Simulation summary

Mg3ZnSn2O8 (P-3m1); SCAN+rVV10; electron effective mass: 0.31 m_0
zinc-blende magnesium selenide, (111) biaxial strain, ε_∥ = +2.25%, ε_⊥ = 0; DFT (PBEsol); strain energy E_s: 8.623 meV/atom; mean in-plane stress (negative in compression): 2.291 GPa
Sr2AgSb (R-3m); hybrid DFT (HSE06); calculated E_gap: 0.30 eV
YHfN2 (R-3m); optB88-vdW; average DOS within approximately ±0.2 eV of the Fermi level: 0.223 states/eV per atom; Fermi velocity averaged over the Fermi surface: 8.821 10⁵ m/s